## ZrTi3Nb2Sb2 [I4mm]
DFT-r2SCAN results
bulk modulus B_0: 132 GPa

## MgCdCu3Si [P63mc]
MACE-MPA-0 (machine-learned potential) results
bulk modulus B_0: 96 GPa